Simulation summary

GLLB-SC gives a sheet of SnTe (+1.5% uniaxial strain in its plane, at right angles to a shortest lattice vector) (remark: doubtful: the k-points may have missed a band edge, or a crossing of bands) a calculated band gap of 0.92 eV. LDA predicts that HfO2 [C2/m] has a formation energy of -3.92 eV per atom. In the lab, HfO2 (monoclinic, P21/c) shows a formation enthalpy of -1144.7 kJ/mol (298 K). r2SCAN predicts that SiC [C2/m] has a shear modulus (Hill average) of 168.3 GPa, a Young's modulus (Hill average) of 394.5 GPa, a Poisson's ratio (Hill average) of 0.172, a longitudinal speed of sound in a polycrystal of 11.75 km/s and a transverse speed of sound in a polycrystal of 7.396 km/s. Measurements on SiC (phase not stated) find a shear modulus of 179 GPa (ceramic, armour-grade tile, density 3.152 g/cm3, ultrasonic), a Young's modulus of 480 GPa, a longitudinal speed of sound of 12.2 km/s (ceramic, average over several tests, plate impact tests) and a transverse speed of sound of 7485 m/s (ceramic). Measurements on SiC (α, P63mc) find a Poisson's ratio of 0.168. PBE+D3(BJ) predicts that V2PAsS6 [Cm] has a lattice constant a of 5.964 Å, a lattice constant b of 10.64 Å, a lattice constant c of 6.453 Å, a density of 3.445 g/cm³, a mean distance to the nearest neighbour of 2.226 Å and a β of the conventional cell of 109.6 °.